1L-arsenene on a Pt(111) electrode was studied in r²SCAN+rVV10, where its unrelaxed work of separation equals 1.872 J/m², its spacing equals 2.236 Å, its work function of the contact equals 5.901 eV and its change of vacuum level on adding the sheet equals -1.213 eV. NbNi in contact with amorphous SiO2 was studied in DFT-r2SCAN (remark: a learned potential made the glass), where its effective work function equals 4.104 eV and its work function of the parted electrode equals 4.204 eV. Si/Si0.65625Ge0.34375 on Si(110) was studied in HSE06 + SOC, where its electron barrier from the first layer into the second equals 0.084 eV, its hole barrier from the first layer into the second equals -0.376 eV, its calculated first layer's gap equals 1.123 eV and its calculated second layer's gap equals 0.831 eV. Pmmn CuTe(001) on R-3m B(10-11) was studied in r²SCAN+rVV10, where its shortest distance across equals 2.26 Å and its interface dipole equals -0.49 eV. Within a dielectric-dependent hybrid + SOC, the SrSnO3–YLuO3 heterointerface, coherently strained to (001)-oriented SrSnO3 (remark: this method failed a lab check: barrier for electrons) is found to have an electron barrier from the first layer into the second of 3.179 eV. Within r²SCAN+rVV10, Fm-3m ThSe(100) on C2/m As2Te3(100) is found to have a shortest distance across of 3.25 Å and an interface dipole of -1.09 eV. Within r²SCAN+rVV10, the CrB-type NiB(010)/cubic HfO2(111) interface (remark: this method failed a lab check: work of separation) is found to have a work of separation of 0.90 J/m². tetragonal AgGaSe2(103) on top of tetragonal AgInS2(103), fit 4 was studied in r²SCAN+rVV10 with dielectric-dependent hybrid r²SCAN band edges (remark: not checked against measurements), where its valence offset (film less substrate) equals 0.39 eV and its conduction offset (film less substrate) equals 0.23 eV. Within r²SCAN+rVV10 with HSE06 band edges, P-AuBr(001) on top of tetragonal InGaAs2(001) [zincblende (100)] is found to have a valence offset (film less substrate) of -1.41 eV and a conduction offset (film less substrate) of 0.54 eV. the cubic CoSi2(110)/orthorhombic Ca3SiO(001) interface was studied in r²SCAN+rVV10 (remark: this method failed a lab check: work of separation), where its work of separation equals 1.71 J/m². crystalline Pt3Ru in contact with amorphous ZrO2, interfacial oxygen 4.5 nm⁻² was studied in DFT-r2SCAN (remark: a learned potential made the glass; this method failed its lab check), where its effective work function equals 5.641 eV. Within r²SCAN+rVV10, the perovskite NdGaO3(100)/cubic Xe(110) interface is found to have a work of separation of 0.19 J/m², a shortest distance across of 3.43 Å and an interface dipole of 0.45 eV.